compound & symmetry & method & result \\
\hline
Rb2CaZn2S4 & C2/m, monoclinic & revM11 & calculated direct band gap 8.361 eV \\
CdHg3MgSe5 & Imm2 & r²SCAN & volume per atom 28.8 Å^3/atom \\